Ni3Cu2Al5 (Cmmm) by r²SCAN → ΔEf -0.5 eV/atom
Sr2MnCu3As4 (strontium manganese copper arsenide) (P-4m2), phosphorus replacing arsenic (site 2 of 3), 1 out of 16 by MACE-MPA-0 (machine-learned potential) (remark: not the ground state) → substitution energy E_sub 0.0 eV
Cu2InAlSe4 (copper indium aluminum selenide) (I-42m), (100)-oriented surface, 8.5 Å slab by vdW-DF2 → electron affinity (EA) 4.6 eV
Au4Ga3Sn3 intermetallic (P3m1), neutral vacancy on the tin sublattice (site 3 of 3), periodic cell with 40 atoms by r²SCAN → density of electronic states g(E) within roughly 0.4 eV on either side of the Fermi level 0.335 states/eV per atom
BaPdAs (barium palladium arsenide) (P-6m2), (11-20)-oriented surface, 8.6 Å slab by r²SCAN → work function 3.2 eV
V3Fe4Ga intermetallic (Pmmm) by PET-OMat-S (machine-learned potential) → ΔEf -0.2 eV/atom
LaAuAl intermetallic (Imm2) by r²SCAN → density of electronic states g(E) within roughly 0.4 eV on either side of the Fermi level 0.558 states/eV per atom
TaNbW2 intermetallic (F-43m), zirconium replacing niobium, 1 out of 8 by GGA-PBEsol → density of electronic states g(E) within roughly 0.4 eV on either side of the Fermi level 0.723 states/eV per atom
Ti2FeAl3 intermetallic (P6_3/mmc), (10-10)-oriented surface, 4.4 Å slab by PBEsol+SOC → magnetic moment 0.2 μB/atom
hexagonal ZrO, antimony replacing zirconium (6-fold site), dopant: Sb, 16.7% by r²SCAN → lattice constant a 5.271 Å, unit-cell parameter c 3.463 Å, average nearest-neighbor distance at the 6-coordinate dopant site 2.568 Å, change in average atomic volume 7.926 %
Al2NP (R3m) by HSEsol → computed largest energy gap near the Fermi level 0.207 eV, computed energy gap between occupied and unoccupied states 0.207 eV
Ba2Sr3InGa5 intermetallic (P-6m2), neutral vacancy on the gallium sublattice (4-fold site), 33-atom host supercell, chemical potentials taken from the elemental phases by PET-OMat-S (machine-learned potential) → formation energy E_f 1.5 eV
In4HgSe3 (indium mercury selenide) (Pmn2_1), (110)-oriented surface, 12.0 Å slab by r2SCAN+D4 (remark: doubtful: it includes the strain energy of another functional's geometry) → surface formation energy 0.4 J m-2
GaTaO4 (gallium tantalum oxide) (Pna2_1), (010)-oriented surface, 9.3 Å slab by r²SCAN → surface formation energy 1.8 J m-2
PbSn4Se5 (lead tin selenide) (C2/m), (100)-oriented surface, 18.3 Å slab by r²SCAN (remark: doubtful: the cells may differ in a second way, such as a distortion that only some of them made, so their differences needn't come from the stated change) → computed energy gap 0.2 eV
BaHfS3 (barium hafnium sulfide) (Cmcm), neutral hafnium interstitial, 30-atom host supercell, chemical potentials taken from the elemental phases by MACE-MPA-0 (machine-learned potential) → formation energy E_f -0.7 eV
NbS2Br2, iodine replacing bromine in a sheet, 1 out of 12 by GGA-PBEsol → ionisation energy 5.5 eV
orthorhombic AgCNS (Pnnm), V substituting for Ag, 1 in 8 by GGA-PBEsol (remark: doubtful) → largest single-site spin moment (m_max) 2.166 μB
Pd2AgCuIn (R3m) by HSE → density of electronic states g(E) within roughly 0.4 eV on either side of the Fermi level 0.311 states/eV per atom
BaTiNiAs2 (barium titanium nickel arsenide) (I-4m2), neutral vacancy on the arsenic sublattice, periodic cell with 25 atoms by r²SCAN → computed energy gap between occupied and unoccupied states 0.000 eV
NiNaSO4F (C2/c), calcium replacing sodium, 1 out of 4 by WC (remark: not the ground state; doubtful: it includes the strain energy of another functional's geometry) → substitution energy E_sub -2.3 eV
Np4O4I3Br (I4mm) by rev-vdW-DF2 → ΔEf -2.3 eV/atom
Mg2Co3Ga intermetallic (R-3m), neutral vacancy on the cobalt sublattice, 24-atom host supercell, chemical potentials taken from the elemental phases by HSE (remark: doubtful: it includes the strain energy of another functional's geometry) → formation energy E_f 1.6 eV
Pd3CuZn (Cmcm) by rVV10 (remark: doubtful) → density of electronic states g(E) within roughly 0.2 eV on either side of the Fermi level 0.440 states/eV per atom